Computed values

Crystal; Symmetry; Theory; Remark; net magnetization [μB per atom]
CrTiF8; I4/mcm; r2SCAN+U+rVV10; -; 0.00
Ce3EuErN5; P21/m; r2SCAN; "4f moments left out; the magnetic order is undecided"; 0.85
ZnRh2SnO6; P-3m1, trigonal; r2SCAN+rVV10; -; 0.00
scandium aluminate perovskite; Pnma, orthorhombic; r2SCAN; -; 0.00
Mg2NiB2; P4/mbm, tetragonal; r2SCAN; -; 0.00
mercuric selenide; P42/mnm, tetragonal; r2SCAN+rVV10; -; 0.00
gallium(III) oxide; Cmc21, orthorhombic; r2SCAN+rVV10; -; 0.00
Mn2Co3Ir; P3m1; r2SCAN; -; 2.30
CrNiSi2; P21/m, monoclinic; r2SCAN; -; 0.00
Ti2FeNiPbSb; R3m, rhombohedral; PBEsol; the magnetic order is undecided; 0.00
SrIr5Ge3; P4/nmm, tetragonal; r2SCAN; -; 0.00
La3NiO4; P3m1; r2SCAN; the magnetic order is undecided; 0.02